| formula | system | theory | remark | -1/-2 transition energy with respect to the valence-band top of monoclinic ZrO2 [eV] |
|---|---|---|---|---|
| near-interface O interstitial in the m-ZrO2(001)/a-SiO2 stack | 3.6 Å into the monoclinic ZrO2 from interface 1, bonded to 1 O + 3 Zr at charge +2, bonded to 3 Zr at charge -2 | HISS | one site in one model; a metastable level in HSE06; includes a wider rearrangement of the stack; the defect moves or rebonds away from this site; its depth differs with its charge; the same calculation in HSE06 missed its lab check | 1.13 |